compound; symmetry; system; method; remark; result
Cu3Au-type Pt₃Sn; -; r2SCAN structure; r²SCAN + Boltzmann transport with a constant relaxation time; "this method missed its lab check on Hall coefficients for a constant mean free path; the lattice has imaginary phonons at 295 K in one or more functionals; the mean Hall coefficient's sign depends on the scattering that is assumed"; low-field Hall coefficient R0 at T = 295 K -6.21 ×10⁻¹⁰ m³/C
Zr₃Ga₅; Cmcm, orthorhombic; r2SCAN structure, axes b < a < c; HSE06 + Boltzmann transport with a constant relaxation time; the same calculation in r2SCAN missed its lab check on Hall coefficients for a constant mean free path; "ordinary low-field Hall coefficient RH for B ∥ a at 295 K (negative for electrons) 6.70 ×10⁻¹⁰ m³/C; ordinary RH (B ∥ b, B → 0, 295 K) 4.06 ×10⁻¹⁰ m³/C; low-field ordinary Hall coefficient RH at 295 K for B ∥ c 4.15 ×10⁻¹⁰ m³/C; ordinary RH at 295 K (low-field limit, directional average, negative if electron-like) 4.97 ×10⁻¹⁰ m³/C"
YRh₃Si₂; P6/mmm, hexagonal; r2SCAN structure; HSE06 + Boltzmann transport with a constant relaxation time; "the same calculation in r2SCAN missed its lab check on Hall coefficients for a constant mean free path; so anisotropic that a polycrystal's value can lie far from the mean"; "ordinary low-field Hall coefficient RH for B ∥ a at 295 K (negative for electrons) 2.34 ×10⁻¹⁰ m³/C; low-field ordinary Hall coefficient RH at 295 K for B ∥ c -7.62 ×10⁻¹⁰ m³/C; ordinary RH at 295 K (low-field limit, directional average, negative if electron-like) -0.978 ×10⁻¹⁰ m³/C"
Pt₅HgP; P4/mmm, tetragonal; r2SCAN structure; LAK + Boltzmann transport with a constant mean free path; "the same calculation in r2SCAN missed its lab check; a component's sign depends on the scattering that is assumed"; "ordinary low-field Hall coefficient RH for B ∥ a at 295 K (negative for electrons) 4.14 ×10⁻¹⁰ m³/C; low-field ordinary Hall coefficient RH at 295 K for B ∥ c 2.72 ×10⁻¹⁰ m³/C; ordinary RH at 295 K (low-field limit, directional average, negative if electron-like) 3.67 ×10⁻¹⁰ m³/C"
Cu3AsS4; P-43m; r2SCAN structure; PBEsol + Boltzmann transport with a constant mean free path; "the same calculation in r2SCAN missed its lab check; the mean Hall coefficient's sign depends on the scattering that is assumed"; low-field Hall coefficient R0 at T = 295 K 7.60 ×10⁻¹⁰ m³/C
cubic zirconium monocarbide; -; r2SCAN structure; HSE06 + Boltzmann transport with a constant mean free path; "the same calculation in r2SCAN missed its lab check; the mean Hall coefficient's sign depends on the scattering that is assumed"; low-field Hall coefficient R0 at T = 295 K -6.96 ×10⁻¹⁰ m³/C
AuTe₂Cl; Cmcm, orthorhombic; r2SCAN structure, axes a < c < b; r²SCAN + Boltzmann transport with a constant mean free path; "this method missed its lab check; without dispersion, so weakly bound layers or chains may lie too far apart; its Fermi surface is small, so slight doping could change this greatly; a component's sign depends on the scattering that is assumed; so anisotropic that a polycrystal's value can lie far from the mean; numerically unsure, as it hardly conducts in one direction"; "ordinary low-field Hall coefficient RH for B ∥ a at 295 K (negative for electrons) -618 ×10⁻¹⁰ m³/C; ordinary RH (B ∥ b, B → 0, 295 K) 49.9 ×10⁻¹⁰ m³/C; low-field ordinary Hall coefficient RH at 295 K for B ∥ c -19.4 ×10⁻¹⁰ m³/C; ordinary RH at 295 K (low-field limit, directional average, negative if electron-like) -196 ×10⁻¹⁰ m³/C"
A15 Nb₃Si; Pm-3n, cubic; r2SCAN structure; r²SCAN with spin–orbit coupling + Boltzmann transport with a constant relaxation time; "the same calculation in r2SCAN missed its lab check on Hall coefficients for a constant mean free path; the lattice has imaginary phonons at 295 K in one or more functionals"; low-field Hall coefficient R0 at T = 295 K 1.62 ×10⁻¹⁰ m³/C
Mg₂Ga₅; I4/mmm, tetragonal; r2SCAN structure; r²SCAN + Boltzmann transport with a constant mean free path; "this method missed its lab check; a component's sign depends on the scattering that is assumed"; "ordinary low-field Hall coefficient RH for B ∥ a at 295 K (negative for electrons) 4.84 ×10⁻¹⁰ m³/C; low-field ordinary Hall coefficient RH at 295 K for B ∥ c -0.501 ×10⁻¹⁰ m³/C; ordinary RH at 295 K (low-field limit, directional average, negative if electron-like) 3.06 ×10⁻¹⁰ m³/C"
Mg₂Rh; I4/mmm, tetragonal; r2SCAN structure; HSE06 + Boltzmann transport with a constant relaxation time; the same calculation in r2SCAN missed its lab check on Hall coefficients for a constant mean free path; "ordinary low-field Hall coefficient RH for B ∥ a at 295 K (negative for electrons) -0.251 ×10⁻¹⁰ m³/C; low-field ordinary Hall coefficient RH at 295 K for B ∥ c 1.98 ×10⁻¹⁰ m³/C; ordinary RH at 295 K (low-field limit, directional average, negative if electron-like) 0.494 ×10⁻¹⁰ m³/C"
niobium indium carbide MAX phase; -; r2SCAN structure; HSE06 + Boltzmann transport with a constant mean free path; the same calculation in r2SCAN missed its lab check; "ordinary low-field Hall coefficient RH for B ∥ a at 295 K (negative for electrons) -1.44 ×10⁻¹⁰ m³/C; low-field ordinary Hall coefficient RH at 295 K for B ∥ c -0.101 ×10⁻¹⁰ m³/C; ordinary RH at 295 K (low-field limit, directional average, negative if electron-like) -0.991 ×10⁻¹⁰ m³/C"
LiCaGe₂; Pnma, orthorhombic; r2SCAN structure, axes b < a < c; r²SCAN + Boltzmann transport with a constant relaxation time; "this method missed its lab check on Hall coefficients for a constant mean free path; so anisotropic that a polycrystal's value can lie far from the mean"; "ordinary low-field Hall coefficient RH for B ∥ a at 295 K (negative for electrons) 4.98 ×10⁻¹⁰ m³/C; ordinary RH (B ∥ b, B → 0, 295 K) 15.2 ×10⁻¹⁰ m³/C; low-field ordinary Hall coefficient RH at 295 K for B ∥ c 5.52 ×10⁻¹⁰ m³/C; ordinary RH at 295 K (low-field limit, directional average, negative if electron-like) 8.55 ×10⁻¹⁰ m³/C"
LuRu3B2; P6/mmm; r2SCAN structure; r²SCAN with spin–orbit coupling + Boltzmann transport with a constant relaxation time; the same calculation in r2SCAN missed its lab check on Hall coefficients for a constant mean free path; "ordinary low-field Hall coefficient RH for B ∥ a at 295 K (negative for electrons) 1.77 ×10⁻¹⁰ m³/C; low-field ordinary Hall coefficient RH at 295 K for B ∥ c 2.44 ×10⁻¹⁰ m³/C; ordinary RH at 295 K (low-field limit, directional average, negative if electron-like) 1.99 ×10⁻¹⁰ m³/C"
LiCaSn; P-6m2, hexagonal; r2SCAN structure; r²SCAN + Boltzmann transport with a constant relaxation time; this method missed its lab check on Hall coefficients for a constant mean free path; "ordinary low-field Hall coefficient RH for B ∥ a at 295 K (negative for electrons) 20.1 ×10⁻¹⁰ m³/C; low-field ordinary Hall coefficient RH at 295 K for B ∥ c 15.8 ×10⁻¹⁰ m³/C; ordinary RH at 295 K (low-field limit, directional average, negative if electron-like) 18.7 ×10⁻¹⁰ m³/C"
WNiP₂; P6₃/mmc, hexagonal; r2SCAN structure; r²SCAN + Boltzmann transport with a constant relaxation time; this method missed its lab check on Hall coefficients for a constant mean free path; "ordinary low-field Hall coefficient RH for B ∥ a at 295 K (negative for electrons) 2.33 ×10⁻¹⁰ m³/C; low-field ordinary Hall coefficient RH at 295 K for B ∥ c -8.93 ×10⁻¹⁰ m³/C; ordinary RH at 295 K (low-field limit, directional average, negative if electron-like) -1.43 ×10⁻¹⁰ m³/C"
LaIrGe₃; I4mm, tetragonal; r2SCAN structure; r²SCAN + Boltzmann transport with a constant relaxation time; this method missed its lab check on Hall coefficients for a constant mean free path; "ordinary low-field Hall coefficient RH for B ∥ a at 295 K (negative for electrons) 3.58 ×10⁻¹⁰ m³/C; low-field ordinary Hall coefficient RH at 295 K for B ∥ c 3.55 ×10⁻¹⁰ m³/C; ordinary RH at 295 K (low-field limit, directional average, negative if electron-like) 3.57 ×10⁻¹⁰ m³/C"
ZrTiTe₄; P2/m, monoclinic; r2SCAN structure, axes b < c < a; r²SCAN + Boltzmann transport with a constant relaxation time; "this method missed its lab check on Hall coefficients for a constant mean free path; without dispersion, so weakly bound layers or chains may lie too far apart; so anisotropic that a polycrystal's value can lie far from the mean"; ordinary RH at 295 K (low-field limit, directional average, negative if electron-like) -2.97 ×10⁻¹⁰ m³/C
L12 NbRu₃; -; r2SCAN structure; PBEsol + Boltzmann transport with a constant relaxation time; the same calculation in r2SCAN missed its lab check on Hall coefficients for a constant mean free path; low-field Hall coefficient R0 at T = 295 K 1.49 ×10⁻¹⁰ m³/C
TiP-type ZrAs; P63/mmc; r2SCAN structure; HSE06 + Boltzmann transport with a constant relaxation time; the same calculation in r2SCAN missed its lab check on Hall coefficients for a constant mean free path; "ordinary low-field Hall coefficient RH for B ∥ a at 295 K (negative for electrons) -19.8 ×10⁻¹⁰ m³/C; low-field ordinary Hall coefficient RH at 295 K for B ∥ c -8.47 ×10⁻¹⁰ m³/C; ordinary RH at 295 K (low-field limit, directional average, negative if electron-like) -16.1 ×10⁻¹⁰ m³/C"
TiOsGe; Ima2, orthorhombic; r2SCAN structure, axes c < a < b; LAK + Boltzmann transport with a constant mean free path; "the same calculation in r2SCAN missed its lab check; the mean Hall coefficient's sign depends on the scattering that is assumed; so anisotropic that a polycrystal's value can lie far from the mean"; "ordinary low-field Hall coefficient RH for B ∥ a at 295 K (negative for electrons) -2.32 ×10⁻¹⁰ m³/C; ordinary RH (B ∥ b, B → 0, 295 K) 11.6 ×10⁻¹⁰ m³/C; low-field ordinary Hall coefficient RH at 295 K for B ∥ c -7.93 ×10⁻¹⁰ m³/C; ordinary RH at 295 K (low-field limit, directional average, negative if electron-like) 0.438 ×10⁻¹⁰ m³/C"
CaRh2B2; Fddd; r2SCAN structure, axes a < b < c; LAK + Boltzmann transport with a constant relaxation time; the same calculation in r2SCAN missed its lab check on Hall coefficients for a constant mean free path; "ordinary low-field Hall coefficient RH for B ∥ a at 295 K (negative for electrons) 16.9 ×10⁻¹⁰ m³/C; ordinary RH (B ∥ b, B → 0, 295 K) 3.47 ×10⁻¹⁰ m³/C; low-field ordinary Hall coefficient RH at 295 K for B ∥ c -8.17 ×10⁻¹⁰ m³/C; ordinary RH at 295 K (low-field limit, directional average, negative if electron-like) 4.08 ×10⁻¹⁰ m³/C"
CaNi₂Si; P6₃/mmc, hexagonal; r2SCAN structure; HSE06 + Boltzmann transport with a constant relaxation time; "the same calculation in r2SCAN missed its lab check on Hall coefficients for a constant mean free path; so anisotropic that a polycrystal's value can lie far from the mean"; "ordinary low-field Hall coefficient RH for B ∥ a at 295 K (negative for electrons) -1.71 ×10⁻¹⁰ m³/C; low-field ordinary Hall coefficient RH at 295 K for B ∥ c 1.11 ×10⁻¹⁰ m³/C; ordinary RH at 295 K (low-field limit, directional average, negative if electron-like) -0.770 ×10⁻¹⁰ m³/C"
rock-salt lutetium monosulfide; -; r2SCAN structure; HSE06 + Boltzmann transport with a constant relaxation time; the same calculation in r2SCAN missed its lab check on Hall coefficients for a constant mean free path; low-field Hall coefficient R0 at T = 295 K -1.98 ×10⁻¹⁰ m³/C
MgZn2-type KAg₂; -; r2SCAN structure; r²SCAN with spin–orbit coupling + Boltzmann transport with a constant mean free path; the same calculation in r2SCAN missed its lab check; "ordinary low-field Hall coefficient RH for B ∥ a at 295 K (negative for electrons) -0.897 ×10⁻¹⁰ m³/C; low-field ordinary Hall coefficient RH at 295 K for B ∥ c -4.48 ×10⁻¹⁰ m³/C; ordinary RH at 295 K (low-field limit, directional average, negative if electron-like) -2.09 ×10⁻¹⁰ m³/C"
potassium metal; Cmcm, orthorhombic; r2SCAN structure, axes a < b < c; PBEsol + Boltzmann transport with a constant relaxation time; "the same calculation in r2SCAN missed its lab check on Hall coefficients for a constant mean free path; in the main functional it relaxed into a higher symmetry"; "ordinary low-field Hall coefficient RH for B ∥ a at 295 K (negative for electrons) -4.87 ×10⁻¹⁰ m³/C; ordinary RH (B ∥ b, B → 0, 295 K) -4.86 ×10⁻¹⁰ m³/C; low-field ordinary Hall coefficient RH at 295 K for B ∥ c -4.79 ×10⁻¹⁰ m³/C; ordinary RH at 295 K (low-field limit, directional average, negative if electron-like) -4.84 ×10⁻¹⁰ m³/C"
Ni₅Ga₃; Cmmm, orthorhombic; axes c < a < b; r²SCAN + Boltzmann transport with electron-phonon scattering; this method missed its lab check on Hall coefficients for a constant mean free path; "ordinary low-field Hall coefficient RH for B ∥ a at 295 K (negative for electrons) -1.10 ×10⁻¹⁰ m³/C; ordinary RH (B ∥ b, B → 0, 295 K) -2.61 ×10⁻¹⁰ m³/C; low-field ordinary Hall coefficient RH at 295 K for B ∥ c 0.367 ×10⁻¹⁰ m³/C; ordinary RH at 295 K (low-field limit, directional average, negative if electron-like) -1.11 ×10⁻¹⁰ m³/C; μ_Hall (295 K, e-ph scattering only, from direction-averaged quantities) 8.4 cm² V⁻¹ s⁻¹"
Zr₂Ir; I4/mcm, tetragonal; r2SCAN structure; LAK + Boltzmann transport with a constant relaxation time; "the same calculation in r2SCAN missed its lab check on Hall coefficients for a constant mean free path; the lattice has imaginary phonons at 295 K in one or more functionals; the mean Hall coefficient's sign depends on the scattering that is assumed"; "ordinary low-field Hall coefficient RH for B ∥ a at 295 K (negative for electrons) 3.42 ×10⁻¹⁰ m³/C; low-field ordinary Hall coefficient RH at 295 K for B ∥ c -4.42 ×10⁻¹⁰ m³/C; ordinary RH at 295 K (low-field limit, directional average, negative if electron-like) 0.807 ×10⁻¹⁰ m³/C"
froodite (PdBi₂); -; r2SCAN structure, axes b < c < a; HSE06 + Boltzmann transport with a constant relaxation time; the same calculation in r2SCAN missed its lab check on Hall coefficients for a constant mean free path; ordinary RH at 295 K (low-field limit, directional average, negative if electron-like) 2.27 ×10⁻¹⁰ m³/C
Zr₅Sb₃P; P6₃/mcm, hexagonal; r2SCAN structure; LAK + Boltzmann transport with a constant relaxation time; the same calculation in r2SCAN missed its lab check on Hall coefficients for a constant mean free path; "ordinary low-field Hall coefficient RH for B ∥ a at 295 K (negative for electrons) -6.14 ×10⁻¹⁰ m³/C; low-field ordinary Hall coefficient RH at 295 K for B ∥ c -14.4 ×10⁻¹⁰ m³/C; ordinary RH at 295 K (low-field limit, directional average, negative if electron-like) -8.89 ×10⁻¹⁰ m³/C"
beta-yttrium trialuminide; -; r2SCAN structure; HSE06 + Boltzmann transport with a constant mean free path; "the same calculation in r2SCAN missed its lab check; the mean Hall coefficient's sign depends on the scattering that is assumed"; "ordinary low-field Hall coefficient RH for B ∥ a at 295 K (negative for electrons) 3.37 ×10⁻¹⁰ m³/C; low-field ordinary Hall coefficient RH at 295 K for B ∥ c -5.85 ×10⁻¹⁰ m³/C; ordinary RH at 295 K (low-field limit, directional average, negative if electron-like) 0.294 ×10⁻¹⁰ m³/C"
HfAu; P4/nmm; r2SCAN structure; r²SCAN + Boltzmann transport with a constant relaxation time; "this method missed its lab check on Hall coefficients for a constant mean free path; a component's sign depends on the scattering that is assumed"; "ordinary low-field Hall coefficient RH for B ∥ a at 295 K (negative for electrons) -0.874 ×10⁻¹⁰ m³/C; low-field ordinary Hall coefficient RH at 295 K for B ∥ c 1.86 ×10⁻¹⁰ m³/C; ordinary RH at 295 K (low-field limit, directional average, negative if electron-like) 0.039 ×10⁻¹⁰ m³/C"
LaMg₂Ni; Cmcm, orthorhombic; r2SCAN structure, axes a < c < b; r²SCAN + Boltzmann transport with a constant mean free path; "this method missed its lab check; a component's sign depends on the scattering that is assumed; so anisotropic that a polycrystal's value can lie far from the mean"; "ordinary low-field Hall coefficient RH for B ∥ a at 295 K (negative for electrons) 8.91 ×10⁻¹⁰ m³/C; ordinary RH (B ∥ b, B → 0, 295 K) 1.33 ×10⁻¹⁰ m³/C; low-field ordinary Hall coefficient RH at 295 K for B ∥ c -2.91 ×10⁻¹⁰ m³/C; ordinary RH at 295 K (low-field limit, directional average, negative if electron-like) 2.44 ×10⁻¹⁰ m³/C"